Simulation summary

Compound, Case, Functional, Remark, Result
amorphous gallium zinc oxide with an atomic Ga:Zn ratio of 1:5, "O atom (bonded to 1 Ga and 3 Zn; 3.32 Å from the defect) at interstitial H (charge -1; as H on metal; nearest metals Zn at 1.6 Å, Zn at 1.7 Å, Zn at 2.7 Å, Zn at 2.9 Å and Zn at 3.0 Å)", r²SCAN, such values missed their lab check; a learned potential made the glass; usually not the lowest form at this charge; includes a lasting rearrangement of the glass, nuclear quadrupole coupling constant C_Q of ¹⁷O -2.77 MHz; η (EFG) 0.41
a-InGaZnO4 model prepared by cooling at 3 K/ps, "O atom (bonded to 2 Ga and 1 Zn at 1.85 to 2.04 Å), undefected host, quenched structure no. 6", LAK on r²SCAN geometries, such values missed their lab check; a learned potential made the glass, nuclear quadrupole coupling constant C_Q of ¹⁷O 4.22 MHz
amorphous indium zinc oxide with an atomic In:Zn ratio of 1:1, "O atom (bonded to 3 In at 2.08 to 2.16 Å), undefected host, quenched structure no. 7", r²SCAN with semicore states, such values missed their lab check; a learned potential made the glass, nuclear quadrupole coupling constant C_Q of ¹⁷O 4.24 MHz
amorphous InGaZnO_x (In/Ga/Zn molar ratio 1/3/6), "O atom (neighbours Ga at 1.85 Å (which has 4 O), Ga at 1.86 Å (4 O), Zn at 1.95 Å (4 O); 3.64 Å from the defect) at an O vacancy holding two H (charge 0; as two H on metals; the missing O was bonded to 1 Ga and 3 Zn; nearest metals Ga at 1.6 Å, Zn at 2.1 Å, Zn at 2.2 Å, Zn at 2.7 Å and Zn at 3.4 Å)", r²SCAN, such values missed their lab check; a learned potential made the glass, nuclear quadrupole coupling constant C_Q of ¹⁷O 5.93 MHz; η (EFG) 0.23
amorphous In-Ga oxide (In:Ga = 1:1), "O atom (bonded to 2 In and 1 Ga; 3.49 Å from the defect) at interstitial H (charge +1; as a hydroxyl; nearest metals In at 2.6 Å, In at 2.6 Å, In at 3.0 Å, In at 3.4 Å and In at 3.4 Å)", r²SCAN, such values missed their lab check; a learned potential made the glass, nuclear quadrupole coupling constant C_Q of ¹⁷O 5.58 MHz; η (EFG) 0.40
amorphous In-Ga-Zn oxide (In:Ga:Zn = 2:3:1), "O atom (bonded to 3 In and 1 Ga; 2.85 Å from the defect) at an O vacancy holding one H (charge -1; as H on metal; the missing O was bonded to 2 In and 2 Ga; nearest metals In at 1.6 Å, In at 2.1 Å, Ga at 2.2 Å, Ga at 2.3 Å and Zn at 3.4 Å)", HSE06 on r²SCAN geometries, "such values missed their lab check; a learned potential made the glass; metals trap two of the electrons, and in HSE06 such forms are almost never as stable as charge +1", nuclear quadrupole coupling constant C_Q of ¹⁷O 1.54 MHz
amorphous indium gallium oxide with an atomic In:Ga ratio of 1:2, "O atom (bonded to 1 In and 2 Ga; 2.75 Å from the defect) at an O vacancy holding two H (charge +2; as one H on metal and a hydroxyl; the missing O was bonded to 3 Ga; nearest metals Ga at 1.8 Å, Ga at 2.3 Å, Ga at 2.7 Å, Ga at 3.0 Å and Ga at 3.0 Å)", HSE06 on r²SCAN geometries, such values missed their lab check; a learned potential made the glass, nuclear quadrupole coupling constant C_Q of ¹⁷O 5.53 MHz
amorphous In-Ga-Zn oxide (In:Ga:Zn = 1:4:1), "O atom (bonded to 2 Ga and 2 Zn; 2.46 Å from the defect) at an O vacancy holding two H (charge 0; as two H on metals; the missing O was bonded to 3 Ga and 1 Zn; nearest metals Ga at 1.7 Å, Ga at 2.0 Å, Ga at 2.4 Å, Zn at 2.7 Å and Ga at 3.5 Å)", r²SCAN, such values missed their lab check; a learned potential made the glass, nuclear quadrupole coupling constant C_Q of ¹⁷O -3.08 MHz; η (EFG) 0.30
amorphous Ga-Zn oxide (Ga:Zn = 5:1), "O atom (bonded to 2 Ga and 1 Zn; 1.62 Å from the defect) at interstitial H (charge +1; as a hydroxyl; nearest metals Ga at 2.4 Å, Ga at 2.4 Å, Ga at 2.6 Å, Zn at 2.7 Å and Zn at 3.1 Å)", r²SCAN, such values missed their lab check; a learned potential made the glass, nuclear quadrupole coupling constant C_Q of ¹⁷O 3.46 MHz; η (EFG) 0.61
amorphous gallium zinc oxide with an atomic Ga:Zn ratio of 1:1, "O atom (neighbours Ga at 1.86 Å (which has 4 O), Ga at 1.98 Å (5 O), Zn at 2.01 Å (4 O), Zn at 2.18 Å (5 O); 3.94 Å from the defect) at interstitial H (charge -1; as H on metal; nearest metals Zn at 1.6 Å, Zn at 1.7 Å, Ga at 3.2 Å, Ga at 3.2 Å and Ga at 3.5 Å)", r²SCAN, "such values missed their lab check; a learned potential made the glass; usually not the lowest form at this charge; includes a lasting rearrangement of the glass; the sign means little, as η is near 1", nuclear quadrupole coupling constant C_Q of ¹⁷O 3.06 MHz; η (EFG) 0.89
amorphous InGaZnO_x (In/Ga/Zn molar ratio 4/1/1), "O atom (bonded to 3 In and 1 Ga; 3.34 Å from the defect) at interstitial H (charge -1; as a hydroxyl; nearest metals In at 2.6 Å, In at 2.7 Å, In at 2.7 Å, In at 3.0 Å and In at 3.1 Å)", HSE06 on r²SCAN geometries, "such values missed their lab check; a learned potential made the glass; it may ionize in a larger cell; metals trap two of the electrons, and in HSE06 such forms are almost never as stable as charge +1", nuclear quadrupole coupling constant C_Q of ¹⁷O 2.51 MHz
amorphous In-Ga oxide (In:Ga = 2:1), "O atom (bonded to 2 In and 1 Ga; 3.49 Å from the defect) at an O vacancy (charge 0; the missing O was bonded to 4 In; nearest metals In at 1.8 Å, In at 2.1 Å, In at 2.3 Å, In at 2.7 Å and Ga at 3.7 Å)", LAK on r²SCAN geometries, such values missed their lab check; a learned potential made the glass, nuclear quadrupole coupling constant C_Q of ¹⁷O 3.11 MHz
amorphous indium zinc oxide with an atomic In:Zn ratio of 1:3, "O atom (bonded to 3 In and 1 Zn; 2.78 Å from the defect) at interstitial H (charge -1; as a hydroxyl; nearest metals In at 2.4 Å, In at 2.5 Å, Zn at 2.6 Å, Zn at 2.8 Å and In at 3.0 Å)", LAK on r²SCAN geometries, "such values missed their lab check; a learned potential made the glass; it may ionize in a larger cell; metals trap two of the electrons, and in HSE06 such forms are almost never as stable as charge +1", nuclear quadrupole coupling constant C_Q of ¹⁷O 4.08 MHz
amorphous In-Zn oxide (In:Zn = 1:5), "O atom (bonded to 2 In and 2 Zn; 3.29 Å from the defect) at an O vacancy (charge 0; the missing O was bonded to 1 In and 3 Zn; nearest metals In at 2.1 Å, Zn at 2.2 Å, Zn at 2.5 Å, Zn at 2.7 Å and Zn at 3.1 Å)", r²SCAN, such values missed their lab check; a learned potential made the glass; it may ionize in a larger cell, nuclear quadrupole coupling constant C_Q of ¹⁷O 3.40 MHz; η (EFG) 0.43
amorphous gallium zinc oxide with an atomic Ga:Zn ratio of 2:1, "O atom (bonded to 1 Ga and 2 Zn; to 2 Ga and 2 Zn without the defect; 2.13 Å from the defect) at an O vacancy (charge 0; the missing O was bonded to 2 Ga and 2 Zn; nearest metals Zn at 2.1 Å, Ga at 2.2 Å, Ga at 2.2 Å, Zn at 2.3 Å and Ga at 3.5 Å)", r²SCAN, "such values missed their lab check; a learned potential made the glass; the sign means little, as η is near 1", nuclear quadrupole coupling constant C_Q of ¹⁷O -4.67 MHz; η (EFG) 0.98
amorphous In-Ga-Zn oxide (In:Ga:Zn = 3:1:1), "O atom (of a hydroxyl; neighbours Zn at 2.09 Å (which has 4 O), In at 2.19 Å (6 O), In at 2.36 Å (6 O); H at 0.987 Å; 0.99 Å from the defect) at interstitial H (charge -1; as a hydroxyl; nearest metals Zn at 2.5 Å, Ga at 2.7 Å, In at 2.7 Å, Zn at 2.7 Å and In at 2.9 Å)", r²SCAN, "such values missed their lab check; a learned potential made the glass; it may ionize in a larger cell; metals trap two of the electrons, and in HSE06 such forms are almost never as stable as charge +1", nuclear quadrupole coupling constant C_Q of ¹⁷O -5.85 MHz; η (EFG) 0.66